Calculated properties

non-crystalline Si$_3$N$_4$ functionalized with NH$_2$ at 4.3 groups/nm² and NH at 4.3 groups/nm², O atom (in a molecule with no bond to the surface; bonded to H and C; donating an H bond to N) of intact adsorbed iPrOH, coverage 0.86 per nm² by HSE06 ΔSCF on r2SCAN+rVV10 geometries (remark: its lab check passed, but had no case like this; one small patch, and a learned potential made the glass; the surface is metastable, as it has a lower form) => binding energy E$_b$ of the oxygen 1s level with respect to the vacuum level of the surface without adsorbates (calibrated to one measured line) 536.19 eV
wurtzite AlN with Ca on 8.33% of the cation sites and Ti on 8.33% of the cation sites, (0001) film at +3% biaxial strain, one quasi-random Al40Ca4Ti4N48 cell, lowest unconstrained path found for polarization reversal in 48 formula units by LDA (remark: not checked against measurements) => polarization reversal barrier 59.3 meV per formula unit
gaseous SiH3(OH), name: silanol by binary-encounter-Bethe (BEB) theory on G0W0 levels//ωB97X-D3(BJ) (remark: not checked against measurements) => electron-impact TICS at 100 eV 5.96 Å², electron-impact TICS at 200 eV 4.75 Å², electron-impact TICS at 500 eV 2.79 Å², electron-impact TICS at 1000 eV 1.69 Å²
hydroxylated (111)-oriented slab of bixbyite Y$_2$O$_3$ with 3.1 bridged OH groups per nm², surface Y atom (bonded to 5 O, and to S of the adsorbate; 1.5 Å below the adsorbate-free surface's top heavy atom) beside reacted EtSH (split into C2H5S (on Y) and H (on O)), coverage 0.52 per nm² by HSE06 ΔSCF on r2SCAN+rVV10 geometries (remark: its lab check passed, but had no case like this; its calibration, in a metal, may not carry over; other products may be lower; less sure for a transition metal in a compound) => binding energy E$_b$ of the yttrium 3d5/2 level with respect to the vacuum level of the surface without adsorbates (calibrated to one measured line) 160.33 eV
amorphous Ga-Zn oxide (Ga:Zn = 1:5), O atom (of a hydroxyl; neighbours Zn at 2.01 Å (which has 4 O), Zn at 2.03 Å (4 O), Zn at 2.07 Å (4 O); H at 0.968 Å; 0.97 Å from the defect) at interstitial H (charge +1; as a hydroxyl; nearest metals Zn at 2.3 Å, Zn at 2.5 Å, Zn at 2.5 Å, Zn at 2.6 Å and Zn at 2.7 Å) by LAK with a full core hole on r2SCAN geometries (remark: such values missed their lab check; a learned potential made the glass) => shift in the O K-edge absorption threshold with respect to the same atom without the defect 1.39 eV, defect-induced shift of the same atom's O K-edge absorption centroid 1.01 eV
bulk crystalline InF$_3$ [R-3c], etch reaction InF3(s) + en(g) → InF3(en)(g) (en = ethylenediamine) by r2SCAN+rVV10 => ΔE$_{rxn}$ per atom removed (overall reaction) 1.37 eV
a Si dangling bond (backed by three O) near the interface of SiO2 on Si(110), 4.3 Å into the amorphous SiO2 from interface 2, total charge 0, reaction: Si• + H2O → Si-OH + H by RPBE (remark: one path at one site in one model; an end point may not be fully relaxed; the climb out of an intermediate well exceeds this barrier; more than one step, with one saddle converged; not checked against measurements) => forward activation energy 0.04 eV
ScAl$_7$N$_8$ [Cm], niobium at the scandium position (NbSc), an ordered alloy by r²SCAN => nearest-neighbour distance d$_{NN}$ of Nb (neighbour: N), charge 0 2.05 Å, off-center displacement of Nb (charge state 0) 0.22 Å, nearest-neighbour distance d$_{NN}$ of Nb (neighbour: N), charge -1 2.07 Å, off-center displacement of Nb (charge state -1) 0.25 Å
cyclo[C(CO)CCHCHCH]* → cyclo[CCCHCHCH]* + CO* on the Pt(111) surface by r2SCAN+rVV10//rev-vdW-DF2 (remark: the same calculation in rev-vdW-DF2 missed its lab check) => energy barrier for the surface reaction from the adsorbed initial state 0.99 eV
Pbca ZrO$_2$ with 6.25% Al on the cation sublattice, charge-compensating vacancies on 1.56% of O sites and plane-by-plane dopant filling of adjacent cation planes perpendicular to the polar phase's b axis, stress-free, Zr30Al2O63 cell by HSE06 on r2SCAN+rVV10 geometries (remark: not checked against measurements) => energy relative to the polar o-phase (Pca2_1) 14.4 meV per formula unit
amorphous In-Ga oxide (In:Ga = 2:1), H atom (neighbours Ga at 1.66 Å (which has 3 O), In at 2.03 Å (5 O); nearest O at 2.50 and 2.59 Å) at an O vacancy holding one H (charge +1; as H on metal; the missing O was bonded to 2 In and 1 Ga; nearest metals Ga at 1.9 Å, In at 2.1 Å, In at 2.4 Å, Ga at 3.0 Å and In at 3.1 Å) by HSE06 on r2SCAN geometries (remark: such values missed their lab check, which had only other elements; a learned potential made the glass) => ²H quadrupole coupling constant C_Q 0.057 MHz, EFG asymmetry parameter η 0.45
beta-Ga$_2$O$_3$ [C2/m], niobium at the gallium position (NbGa), on the Ga site with 6 O neighbours at a mean 2.00 Å, net spin 0 μB at charge +2 and 1 μB at charge +1 by r²SCAN (remark: such energies were too low in their lab check) => vertical electron photoionization energy of the defect in charge state +1 1.67 eV
wurtzite AlN [P63mc], Zn on Al's site next to interstitial H, net spin 0 μB at charge 0 and 1 μB at charge -1, in a metastable form at charge 0 by DD-r2SCAN (remark: one charge is never the lowest (negative U); one vibration describes it poorly; the carrier changes its orbital on the way; from an extrapolated curve; such barriers missed their lab check, and real ones can be far lower) => classical electron trapping barrier from configuration-coordinate potential energy curves, defect charge 0 before capture 0.69 eV, nonradiative electron capture barrier in the Marcus approximation, charge state 0 before capture 0.62 eV
gas-phase reaction InH2(SiH3) → InH + SiH4 by transition-state theory on CCSD(T)//PBE0-D3(BJ) (remark: not checked against measurements) => lg(k∞/s⁻¹) at T = 200 °C -3.0, lg(k∞/s⁻¹) at T = 300 °C -0.3, lg(k∞/s⁻¹) at T = 400 °C 1.6
pristine Ru(0001) slab, band of the Ru-C stretch of C bonded to Ni, O and Ru (mixed with the motion of the slab's own bonds; skeletal bend at Ni bonded to three C and three Ru; 2 modes per cell) at the reacting site after the step Ni(CO)4 → Ni(CO)3* + CO*, 1.0 nm² cell by r2SCAN+rVV10 (remark: the product may have lower forms) => avg. bond length (stretching bonds) 1.927 Å, bond-parallel Cartesian force constant k$_∥$ between the two bonded atoms 8.9 eV/Å², relative contribution of the named vibration to the band 47 %
bare Ti(0001), surface Ti atom (bonded to H and 9 Ti, and to O of the adsorbate; 0.1 Å above the adsorbate-free surface's top heavy atom) beside the adsorbed product of the step H2O → OH* + H* (H2O dissociates at a bond to H), coverage 0.84 per nm² by r2SCAN+rVV10 (remark: the product may have lower forms) => interatomic distance between bonded Ti and H atoms 1.98 Å, shortest Ti–Ti bond 2.80 Å, length of the longest titanium–titanium bond 2.98 Å, surface–adsorbate Ti–O bond length 2.10 Å